DFT results

SevenNet-l3i5 (machine-learned potential) predicts that KDyTe2 (R-3m) has a softest optical mode frequency at q = 0 (negative if unstable) of 72.36 cm⁻¹. r²SCAN gives Al₅BN₆ (#157) (+1% uniaxial strain along [0001]) a softest optical mode frequency at q = 0 (negative if unstable) of 264.9 cm⁻¹, a directionally averaged lattice thermal conductivity κ_L at 300 K of 119.9 W/m-K, a basal-plane (⊥ c) lattice thermal conductivity at T = 300 K of 117.7 W/m-K, a c-axis phonon thermal conductivity κ_ph at T = 300 K of 124.4 W/m-K and an isotropic average of the lattice thermal conductivity tensor at 300 K in the absence of isotopic disorder of 120.6 W/m-K. r2SCAN+rVV10 predicts that AsScSeTe2 (R-3m) has a softest optical mode frequency at q = 0 (negative if unstable) of 17.31 cm⁻¹. r2SCAN+rVV10 predicts that ZrPbPtS₆ (#156) has a softest optical mode frequency at q = 0 (negative if unstable) of 21.51 cm⁻¹. r²SCAN predicts that Zn₄Sn₂TeSe₅ (#12) has a softest optical mode frequency at q = 0 (negative if unstable) of -36.41 cm⁻¹. HSEsol predicts that Ta5W (P4/mmm) has a softest optical mode frequency at q = 0 (negative if unstable) of 35.46 cm⁻¹. PET-MAD-S 1.6 (machine-learned potential) gives LaRh₂Zn₃ (#191) (+2% uniaxial strain along [1-100]) a softest optical mode frequency at q = 0 (negative if unstable) of 83.28 cm⁻¹. r²SCAN predicts that La6InAgZn4 (I4/mmm) (on the lattice of Y6InAgZn4) has a softest optical mode frequency at q = 0 (negative if unstable) of -42.25 cm⁻¹. PBEsol gives Mg₂Y₃Sc (#123) (+1.5% uniaxial strain along [100]) a softest optical mode frequency at q = 0 (negative if unstable) of 72.53 cm⁻¹. PBEsol gives Sr₂ZnO₃ (#62) a softest optical mode frequency at q = 0 (negative if unstable) of 55.60 cm⁻¹, a mean high-frequency relative permittivity of 4.168 and an orientationally averaged refractive index in the long-wavelength limit of 2.042. PBEsol gives Cs₂SrCdCl₆ (#225) a softest optical mode frequency at q = 0 (negative if unstable) of -34.76 cm⁻¹, a mean high-frequency relative permittivity of 2.975, an orientationally averaged refractive index in the long-wavelength limit of 1.725 and a refractive index difference n_e − n_o of 0.000. HSE06 predicts that Sc₄C₂SbP (#187) has a softest optical mode frequency at q = 0 (negative if unstable) of 72.62 cm⁻¹.